Simulation summary

N in place of O at the head-to-tail 90° domain wall on (011) in polar orthorhombic (Pca21) HfO2, a twin that exchanges b and c, by the operation (a,c,b), charge -1, defect at (0.25, 0.75, 0.75) of the non-polar parent's cell, 3-fold O site, one defect per 74 Å² of wall; PBEsol on r2SCAN+rVV10 geometries (remark: not checked against measurements; the periodic cell distorts the wall's potential step; uncorrected for its images' field, which can attract the wall); abs(E_domain 1 − E_domain 2) of the defect: 0.001 eV
Sr in place of Hf at the 180° domain wall on (010) in polar orthorhombic (Pca21) HfO2, with the tetragonal pattern kept and the polar layers in register, charge -2, defect at (0, 0, 0) of the non-polar parent's cell, one defect per 53 Å² of wall; r2SCAN+rVV10 (remark: not checked against measurements; uncorrected for its images' field, which can attract the wall); abs(E_domain 1 − E_domain 2) of the defect: 0.000 eV
proton sitting on O at the 180° domain wall parallel to (010) in the polar orthorhombic Pca2₁ phase of Hf0.5Zr0.5O2, tetragonal displacement pattern kept, polar layers unshifted, cations ordered on alternate (001) planes, +1 charge state, defect at (x, y, z) = (0.25, 0.75, 0.25) of the nonpolar parent cell, 3-fold O site, areal defect density 1/(53 Å²) on the wall; r2SCAN on r2SCAN+rVV10 geometries (remark: not checked against measurements; the proton changes its anion as the wall passes; uncorrected for its images' field, which can attract the wall); abs(E_domain 1 − E_domain 2) of the defect: 0.022 eV
Y_Hf–V_O complex at the 180° (010) domain wall in orthorhombic Pca2_1 Hf0.5Zr0.5O2, with the tetragonal pattern reversed and the polar layers in register, which is locally Pbca, cations ordered in planes that alternate along c, charge +1, defect at (0, 0, 0) and (0.25, -0.25, -0.25) of the non-polar parent's cell, 3-fold O site, one defect per 53 Å² of wall; r2SCAN on r2SCAN+rVV10 geometries (remark: not checked against measurements; the defect partly reverses its neighbours; the defect changes its form as the wall passes; the defect's form is only metastable; uncorrected for its images' field, which can attract the wall); abs(E_domain 1 − E_domain 2) of the defect: 0.111 eV
180° domain wall on (100) in ferroelectric orthorhombic Pca2_1 HfO2 with Al substituted for Hf at the wall, with the tetragonal pattern reversed and the polar layers in register, charge -1, defect at (0, 0, 0) of the non-polar parent's cell, one defect per 51 Å² of wall; PBEsol on r2SCAN+rVV10 geometries (remark: not checked against measurements; uncorrected for its images' field, which can attract the wall); abs(E_domain 1 − E_domain 2) of the defect: 0.005 eV
Al_Hf–V_O complex at the 180° (100) domain wall in orthorhombic Pca2_1 Hf0.5Zr0.5O2, tetragonal mode changes sign, polar-layer registry maintained, [001] cation ordering in alternating layers, defect charge +1, coordinates (0, 0, 0) and (0.25, -0.25, -0.25) referred to the paraelectric parent cell, 3-fold coordinated oxygen position, one complex in 51 Å² of wall; r2SCAN on r2SCAN+rVV10 geometries (remark: not checked against measurements; the defect partly reverses its neighbours; the defect changes its form as the wall passes; uncorrected for its images' field, which can attract the wall); abs(E_domain 1 − E_domain 2) of the defect: 0.559 eV
180° domain wall on (010) in ferroelectric orthorhombic Pca2_1 Hf0.5Zr0.5O2 with N substituted for O at the wall, with the tetragonal pattern kept and the polar layers in register, cations ordered in planes that alternate along c, at -2% biaxial strain across the polar axis, charge -1, defect at (0.25, 0.75, 0.25) of the non-polar parent's cell, 3-fold O site, one defect per 53 Å² of wall; LDA on r2SCAN+rVV10 geometries (remark: not checked against measurements; the periodic cell distorts the wall's potential step; uncorrected for its images' field, which can attract the wall); abs(E_domain 1 − E_domain 2) of the defect: 0.104 eV
Gd substituting for Hf at a (011)-oriented head-to-tail 90° domain wall in ferroelectric orthorhombic HfO2 (Pca21), twin law (a,b,c) → (a,c,b), defect of charge -1 at (0, 0, 0) in the nonpolar parent-phase cell, 1 defect/74 Å² of wall; LDA on r2SCAN+rVV10 geometries (remark: not checked against measurements; the periodic cell distorts the wall's potential step; uncorrected for its images' field, which can attract the wall); abs(E_domain 1 − E_domain 2) of the defect: 0.001 eV
Y_Hf–V_O complex at the 180° (010) domain wall in orthorhombic Pca2_1 HfO2, X_2^- mode keeps its sign across the DW, polar layers unshifted, q = +1, pair at (0, 0, 0) and (-0.25, -0.25, 0.25) in the nonpolar reference cell, O_3c site, 1 pair/53 Å² of DW; r2SCAN on r2SCAN+rVV10 geometries (remark: not checked against measurements; uncorrected for its images' field, which can attract the wall); abs(E_domain 1 − E_domain 2) of the defect: 0.107 eV
Y in place of Al at the 180° domain wall on (21-30) in wurtzite AlN, an IDB* with a kink every 2½ cells, whose step moves those kinks, at -2% biaxial strain across the polar axis, charge 0, one defect per 81 Å² of wall; HSE06 on r2SCAN+rVV10 geometries (remark: not checked against measurements); abs(E_domain 1 − E_domain 2) of the defect: 0.000 eV
180° domain wall on (100) in ferroelectric orthorhombic Pca2_1 HfO2 with Si substituted for Hf at the wall, unflipped tetragonal distortion, zero polar-layer shift across the wall, q = 0, defect at x = 0, y = 0, z = 0 of the nonpolar parent cell, areal density 1/(51 Å²) on the wall; PBEsol on r2SCAN+rVV10 geometries (remark: not checked against measurements); abs(E_domain 1 − E_domain 2) of the defect: 0.006 eV
proton sitting on O at the 180° domain wall parallel to (100) in the polar orthorhombic Pca2₁ phase of HfO2, tetragonal mode preserved across the wall, polar layers in registry, charge state +1, defect at (0.25, 0.75, 0.25) in the nonpolar parent cell, 3-fold coordinated O site, one defect per 51 Å² of wall; PBEsol on r2SCAN+rVV10 geometries (remark: not checked against measurements; uncorrected for its images' field, which can attract the wall); abs(E_domain 1 − E_domain 2) of the defect: 0.005 eV
O vacancy at the 180° domain wall on (010) in polar orthorhombic (Pca2₁) Hf0.5Zr0.5O2, tetragonal displacement pattern kept, polar layers unshifted, cations ordered on alternate (001) planes, +2 charge state, defect at (x, y, z) = (0.25, 0.25, 0.25) of the nonpolar parent cell, 4-fold O site, areal defect density 1/(53 Å²) on the wall; r2SCAN on r2SCAN+rVV10 geometries (remark: not checked against measurements; uncorrected for its images' field, which can attract the wall); abs(E_domain 1 − E_domain 2) of the defect: 0.073 eV
180° domain wall on (100) in ferroelectric orthorhombic Pca2_1 ZrO2 with Y substituted for Zr at the wall, unflipped tetragonal distortion, zero polar-layer shift across the wall, q = -1, defect at x = 0, y = 0, z = 0 of the nonpolar parent cell, areal density 1/(51 Å²) on the wall; HSE06 on r2SCAN+rVV10 geometries (remark: not checked against measurements; uncorrected for its images' field, which can attract the wall); abs(E_domain 1 − E_domain 2) of the defect: 0.003 eV
La in place of Hf at the 180° domain wall on (010) in polar orthorhombic (Pca21) Hf0.5Zr0.5O2, with the tetragonal pattern kept and the polar layers in register, cations ordered in planes that alternate along c, at -2% biaxial strain across the polar axis, charge -1, defect at (0, 0, 0) of the non-polar parent's cell, one defect per 53 Å² of wall; LDA on r2SCAN+rVV10 geometries (remark: not checked against measurements; the periodic cell distorts the wall's potential step; uncorrected for its images' field, which can attract the wall); abs(E_domain 1 − E_domain 2) of the defect: 0.033 eV
Mg in place of Al at the 180° domain wall on (10-10) in wurtzite AlN, the zigzag inversion boundary IDB*, at -2% biaxial strain across the polar axis, charge -1, one defect per 92 Å² of wall; LDA on r2SCAN+rVV10 geometries (remark: not checked against measurements; uncorrected for its images' field, which can attract the wall); abs(E_domain 1 − E_domain 2) of the defect: 0.000 eV